Simulation summary

crystal; symmetry; functional; result
orthorhombic Al3Nb12W; Pmmm; r²SCAN; formation energy from the elements -0.19 eV per atom
monoclinic Br2Cl2K2Sr; C2/m; r2SCAN+rVV10; volume per atom 31.4 Å³ per atom
tetragonal CuNiSi2Sr; I-4m2; r²SCAN; "plasma energy 5.42 eV; rms electron group velocity at EF 5.98 ×10⁵ m/s; interconnect figure of merit ρλ 10.7 ×10⁻¹⁶ Ω m²; minimum plasma frequency 5.25 eV; maximum plasma frequency 5.74 eV; resistivity × MFP along the best axis 10.7 ×10⁻¹⁶ Ω m²"
cubic F6Fr2MoNa; Fm-3m; r2SCAN+U shifted to the HSE06 gap; "photon energy hν at the 10 per micron onset of direct absorption 7.80 eV; direct optical absorption coefficient α at λ = 589 nm 0.00 per μm; photovoltaic efficiency limit of a 0.5 μm film from direct optical transitions 0.0 %"
trigonal Ba3IrMgO9Ru; P-3m1; r²SCAN; "average Bader charge of Ba 1.61 e; average Bader charge of Mg 1.77 e; average Bader charge of Ru 2.01 e; average Bader charge of Ir 1.93 e; average Bader charge of O -1.17 e"
monoclinic KH7C3O3; C2/m; r2SCAN+rVV10; "O 2p orbital occupancy per atom 4.8; occupied O 2p band center relative to the valence band maximum -3.23 eV"
Rb3CdNi2F9; P-3m1; r2SCAN+U; volume per atom 14.6 Å³ per atom
monoclinic MnPdTe4; P2/m; r2SCAN+rVV10; calculated Eg^SOC 0.00 eV